In<sub>2</sub>GaAlO<sub>6</sub> (#146), pressurized to 4 GPa by RPBE → hole conductivity effective mass (directional harmonic mean) 1.990 mₑ
GaTe, sheet, +1.6% biaxial strain in its plane by LDA → hole conductivity effective mass (directional harmonic mean) 1.709 mₑ, strain-induced change in total energy 4.540 meV/atom, avg. in-plane σ<sub>2D</sub> (tension > 0) 1.237 N/m
SnSi2O6 (C222) by rSCAN → hole conductivity effective mass (directional harmonic mean) 1.989 mₑ
Mo<sub>2</sub>Se<sub>3</sub>Te (#156), +1% equibiaxial strain in (0001) by PBE+D3(BJ) → hole conductivity effective mass (directional harmonic mean) 1.032 mₑ, strain-induced change in total energy 2.459 meV/atom, mean in-plane stress (negative in compression) 1.976 GPa
Ga<sub>5</sub>AlN<sub>6</sub> (#156) by PBEsol → hole conductivity effective mass (directional harmonic mean) 0.538 mₑ
Zn<sub>2</sub>Ga<sub>3</sub>AlO<sub>8</sub> (#166), ε<sub>biax</sub> = +1.5% in the (0001) plane, all other strains zero by PBE (remark: doubtful) → hole conductivity effective mass (directional harmonic mean) 1.469 mₑ
InGaO<sub>3</sub> (#8), +1.2% equibiaxial strain in (001) by PBEsol (remark: doubtful) → hole conductivity effective mass (directional harmonic mean) 3.735 mₑ
wurtzite carborundum by PBEsol → hole conductivity effective mass (directional harmonic mean) 0.720 mₑ [expt.: SiC (6H, P63mc): hole mass 1 m_e (p-type, Hall measurements)]